DFT results

Within r2SCAN, an O atom (bonded to 1 In and 2 Ga; 3.12 Å from the defect) at an O vacancy holding two H (charge +2; as one H on metal and a hydroxyl; the missing O was bonded to 3 In and 1 Ga; nearest metals In at 2.1 Å, In at 2.2 Å, Ga at 2.3 Å, In at 2.4 Å and Ga at 3.4 Å) in amorphous InGaZnO₄ (remark: not checked against measurements; a learned potential made the glass; without the cell's charged background, about 0.2 eV higher per unit of positive charge; with the core hole its sign may differ) is found to have an initial-state O 1s binding energy relative to the average for oxygen in the defect-free film of 0.33 eV and an O 1s BE shift (initial state only, same atom, defective minus pristine) of 0.08 eV.